First-principles data

We ran DFT-r2SCAN on Nb6FeAl (Pm-3) and found that its electric field gradient Vzz at Nb is 14.1 ×10²¹ V/m², its asymmetry parameter η of the Nb EFG tensor is 0.32, its size of the Nb NMR quadrupolar coupling CQ is 109 MHz, its frequency of the uppermost Nb NQR line is 18.0 MHz, its electric field gradient Vzz at Fe is 0.00 ×10²¹ V/m² and its electric field gradient Vzz at Al is 0.00 ×10²¹ V/m².
When La₆Sb₅S (C2/m) is calculated with r2SCAN+rVV10, the electric field gradient Vzz at S is 0.16 ×10²¹ V/m², the asymmetry parameter η of the S EFG tensor is 0.30, the size of the S NMR quadrupolar coupling CQ is 0.261 MHz and the frequency of the uppermost S NQR line is 0.133 MHz.